## Zr2Ge, (101) surface slab, about 10 Å thick, with Al for the outermost Ge
r2SCAN results
vacuum work function: 3.6 eV

## Pt2CuIn4(11-20) surface (R-3m, No. 166), 10.7 Å film
PBEsol results
vacuum work function: 4.4 eV

## Au2Al (Pnma), (001) surface, 17.7 Å film
PBEsol results
vacuum work function: 5.0 eV

## HfTaNb2S8 (C2/m), sheet, 2 layers
rev-vdW-DF2 results
vacuum work function: 5.7 eV

## Hf3PtCu2Zn3(10-10) surface (P-62m, No. 189), 17.7 Å film
r2SCAN+SOC results
vacuum work function: 3.9 eV

## Mn2AgAl3(101) surface (P4/mmm, No. 123), 10.7 Å film
r2SCAN results
vacuum work function: 4.2 eV

## Sc3Cu2(110) surface (P4/mmm, No. 123), 9.1 Å film
r2SCAN+D3(BJ)-ATM results
vacuum work function: 3.4 eV

## Cu3In2(0001) surface (P-3m1, No. 164), 16.1 Å film
PBEsol results
vacuum work function: 4.2 eV

## La3CrAl3Ge2(10-10) surface (P-62m, No. 189), 18.6 Å film
HSE06 results
vacuum work function: 2.5 eV

## AuAgIn(100) surface (P4/nmm, No. 129), 8.9 Å film
LDA results
remark: doubtful
vacuum work function: 4.4 eV

## NaCl-type GaTe(001) surface, 8.7 Å film
r2SCAN-L results
vacuum work function: 4.8 eV

## ZrTi2C3(110) surface (I4/mmm, No. 139), 8.9 Å film
BEEF-vdW results
vacuum work function: 4.3 eV

## Mg3VRh4(10-10) surface (R-3m, No. 166), 5.0 Å film
PBEsol results
vacuum work function: 4.0 eV

## La8PdSn2(001) surface (C2/m, No. 12), 19.3 Å film
HSE06 results
vacuum work function: 3.1 eV

## MoMn2B4(100) surface (Immm, No. 71), 6.0 Å film
HSE06 results
remark: doubtful
vacuum work function: 4.9 eV

## Zr6C2N, (101) film, about 10 Å thick ({301} on the underlying tetragonal axes), with B for the outermost C
HSE12s results
vacuum work function: 3.4 eV